- Co2VSi2 (I4/mmm): PBEsol DOS within ~0.2 eV of EF 0.705 states/eV per atom, Hill shear modulus 81.68 GPa, Young's modulus E in the Hill approximation 216.3 GPa, elastic constant C11 289.5 GPa, elastic constant C12 156.0 GPa, elastic constant C13 147.9 GPa
- ScPtCu (I4mm): r2SCAN DOS within ~0.2 eV of EF 0.497 states/eV per atom, mean Fermi speed 4.585 10⁵ m/s, ħω_p (directional average) 4.534 eV, bare in-plane plasma frequency ωp,ab 4.380 eV, ħω_p,c 4.826 eV, product of resistivity and electron mean free path, averaged over directions 12.50 10⁻¹⁶ Ω m²
- TaB (Cmcm): PBEsol DOS within ~0.2 eV of EF 0.210 states/eV per atom, mean Fermi speed 6.668 10⁵ m/s
- ZrTiSe4 (P2/m), -3% biaxial strain in the (100) plane: r2SCAN+D3(BJ) DOS within ~0.2 eV of EF 0.164 states/eV per atom, strain energy 19.14 meV per atom, average in-plane stress (tensile positive) -4.432 GPa
- SrPdZn3 (I4mm): r2SCAN+rVV10 DOS within ~0.2 eV of EF 0.424 states/eV per atom
- LaFeIrSi2 (I-4m2): SCAN DOS within ~0.2 eV of EF 0.480 states/eV per atom
- Sc3PdAl3Si2 (P-62m): LDA (VWN) DOS within ~0.2 eV of EF 0.429 states/eV per atom
- Rh3PtAl4 (P4/mmm): LAK DOS within ~0.2 eV of EF 0.391 states/eV per atom
- AgCu2SbTe4 (I-42m), -1.5% equibiaxial strain in (110): r2SCAN+D3(BJ) DOS within ~0.2 eV of EF 0.140 states/eV per atom, strain energy 3.576 meV per atom, average in-plane stress (tensile positive) -1.325 GPa
- MgNb2Si2 (P4/mbm): HISS+SOC DOS within ~0.2 eV of EF 0.393 states/eV per atom
- Ti2GaN (R-3m): r2SCAN DOS within ~0.2 eV of EF 0.411 states/eV per atom, mean Fermi speed 3.445 10⁵ m/s, ħω_p (directional average) 3.788 eV, bare in-plane plasma frequency ωp,ab 3.810 eV, ħω_p,c 3.743 eV, product of resistivity and electron mean free path, averaged over directions 15.31 10⁻¹⁶ Ω m²
- Zr3As (Pm-3n): PBEsol DOS within ~0.2 eV of EF 1.291 states/eV per atom, Hill shear modulus 38.95 GPa, Young's modulus E in the Hill approximation 105.0 GPa, elastic constant C11 217.3 GPa, elastic constant C12 63.67 GPa, elastic constant C44 23.81 GPa
- Zr2CS MAX phase, -1.5% equibiaxial strain in (10-10): mBEEF DOS within ~0.2 eV of EF 0.204 states/eV per atom
- Y2ZrAl6 (P6/mmm), lattice fixed to that of Sc2ZrAl6: PBEsol+SOC DOS within ~0.2 eV of EF 0.310 states/eV per atom
- Ga2At3 (I4_1/amd), -0.75% equibiaxial strain in (110): LDA (remark: doubtful) DOS within ~0.2 eV of EF 0.153 states/eV per atom
- La3Ge (I4/mmm): WC DOS within ~0.2 eV of EF 1.179 states/eV per atom, mean Fermi speed 4.199 10⁵ m/s
- GaB2NSb2 (P3m1), lattice fixed to that of GaB2NAs2: HSE06 DOS within ~0.2 eV of EF 0.034 states/eV per atom
- Sc2ZrZn (P4/mmm): rev-vdW-DF2 DOS within ~0.2 eV of EF 1.054 states/eV per atom
- Ba2ZnGa (P4/mmm): HSE06 DOS within ~0.2 eV of EF 0.632 states/eV per atom, mean Fermi speed 4.455 10⁵ m/s, Hill shear modulus 17.05 GPa, Young's modulus E in the Hill approximation 40.91 GPa, elastic constant C11 46.83 GPa, elastic constant C12 7.32 GPa
- Cd2OTe (P3m1), pressure: 1 GPa: PBEsol DOS within ~0.2 eV of EF 0.260 states/eV per atom, mean Fermi speed 3.845 10⁵ m/s
- Ba2As (I4/mmm), +3% equibiaxial strain in (100): MS-B86bl DOS within ~0.2 eV of EF 0.522 states/eV per atom
- Ba2CdIn (Fm-3m), lattice fixed to that of Ba2ZnIn: SCAN+rVV10 DOS within ~0.2 eV of EF 0.730 states/eV per atom, mean Fermi speed 4.973 10⁵ m/s
- Sc5SbAs4 (Immm): optB86b-vdW DOS within ~0.2 eV of EF 0.159 states/eV per atom
- LaPd4Zn (F-43m): r2SCAN+D3(BJ) DOS within ~0.2 eV of EF 0.381 states/eV per atom